First-principles data

crystal; symmetry; case; theory; remark; result
Hf₀.₅Zr₀.₅O₂/SiO₂ (IL)/Si(001); -; "Hf atom (bonded to 6 O at 2.02 to 2.23 Å; 5.7 Å from the defect's centre; 4.8 Å into the amorphous Hf0.5Zr0.5O2 from the SiO2/Hf0.5Zr0.5O2 interface nearest the channel's upper face) at interstitial H (charge +1; 1.4 Å into the amorphous Hf0.5Zr0.5O2 from the SiO2/Hf0.5Zr0.5O2 interface nearest the channel's lower face) in a stack"; r2SCAN ΔSCF on HSE06 geometries; "atoms' shifts narrowly missed their lab check; one small model of the interface; without the defect, a final state kept from drawing electrons into an empty level; a final state kept from drawing electrons into an empty level; the frozen core made Hf's shifts 21% too large in test molecules"; Hf 4f CLS vs. the same atom with the defect absent -0.06 eV
HZO; No. 7; lanthanum-on-hafnium substitution next to the oxygen vacancy, polar orthorhombic phase, Hf and Zr in alternate (001) planes, charge +1, on the O site with 2 Hf at 2.04 to 2.13 Å and 1 Zr at 2.17 Å, atom: Hf with 6 O at 1.99 to 2.23 Å, 2.4 Å from the defect; PBEsol ΔSCF on r2SCAN geometries; "such values missed their lab check, which had only other elements; the frozen core may make Hf's shifts 10 to 20% too large"; Hf 4f XPS chemical shift relative to the defect-free host 0.15 eV